| Crystal | Symmetry | Case | Method | Remark | Smallest-magnitude principal value of the ²⁷Al hyperfine tensor [MHz] | Intermediate-magnitude principal component of A(²⁷Al) [MHz] | Largest-magnitude principal component of A(²⁷Al) [MHz] |
|---|---|---|---|---|---|---|---|
| w-aluminum nitride | - | boron at the aluminum position paired with a vacancy on the aluminum sublattice (BAl–VAl), charge -2, spin 1/2, about C1 symmetry, nucleus: Al with 4 N at 1.88 to 1.90 Å, 4.65 Å from the atom with the most spin | HSE06 hybrid DFT | the isotropic part lacks core polarization | 3.35 | 3.37 | 5.67 |
| alpha-aluminum oxide | No. 167 | zinc at the aluminum position (ZnAl), charge +1, spin 1, about C3 symmetry, nucleus: Al with 6 O at 1.84 to 1.99 Å, 1.99 Å from the atom with the most spin | HSE06 hybrid DFT | the isotropic part lacks core polarization | -7.62 | -8.16 | -8.16 |